Calculations on MnCo2Pb (Fm-3m) (-0.75% uniaxial strain along [001]) with DFT (PBEsol) (remark: doubtful) yield a spin polarisation near the Fermi level of 48.39 %.